Calculated properties

- Li₃InPu₃S₈ (R-3m): r2SCAN meta-GGA formation energy from the elements -1.66 eV/atom
- Ba4BiTe2 (I41/amd): r2SCAN+rVV10 formation energy from the elements -1.54 eV/atom
- TlRuH₂F₈ (C2/m): r2SCAN+rVV10 formation energy from the elements -1.92 eV/atom
- Na₂CuCdF₆ (P2₁/c): r2SCAN+U formation energy from the elements -2.50 eV/atom
- CsFe2GeI8 (P1): r2SCAN+U+rVV10 formation energy from the elements -0.53 eV/atom
- GeB₂O₅ (P1): r2SCAN+rVV10 formation energy from the elements -2.20 eV/atom
- Sr₂Mg₅Zn₄ (C2/m): r2SCAN meta-GGA formation energy from the elements -0.10 eV/atom
- C₁₅H₁₇NO (P2₁): r2SCAN+rVV10 formation energy from the elements -0.04 eV/atom
- CoFeS₄ (P2₁/c): r2SCAN meta-GGA formation energy from the elements -0.47 eV/atom
- sodium iron double tungstate (P2/c): r2SCAN+U formation energy from the elements -2.15 eV/atom
- Ni3Pt2Zn4 (C2/m): r2SCAN meta-GGA formation energy from the elements -0.34 eV/atom
- Y6GeBi2Te3 (C2/m): r2SCAN+rVV10 formation energy from the elements -1.40 eV/atom
- Ti₆Ir₅Cu (Cmmm): r2SCAN meta-GGA formation energy from the elements -0.81 eV/atom
- TlNpTaO₆ (Imma): r2SCAN+U formation energy from the elements -2.67 eV/atom
- KAt (Fm-3m): r2SCAN+rVV10 formation energy from the elements -1.49 eV/atom
- Y₆Ag₂S (P2₁/c): r2SCAN meta-GGA formation energy from the elements -0.63 eV/atom
- BaLaGaO₄ (P2₁/m): r2SCAN meta-GGA formation energy from the elements -2.90 eV/atom
- RbKHgSe (F-43m): r2SCAN+rVV10 formation energy from the elements -0.92 eV/atom
- BaPd2Ge3 (Cmcm): r2SCAN meta-GGA formation energy from the elements -0.52 eV/atom
- RhPdGa (I4mm): r2SCAN meta-GGA formation energy from the elements -0.48 eV/atom
- BaO₆H₄ (P1): r2SCAN meta-GGA formation energy from the elements -0.97 eV/atom
- VFeSi (Amm2): r2SCAN meta-GGA formation energy from the elements -0.43 eV/atom
- Pt₂RhSb (Cmmm): r2SCAN meta-GGA formation energy from the elements -0.20 eV/atom
- Sc₄CSe (C2/c): r2SCAN meta-GGA formation energy from the elements -0.86 eV/atom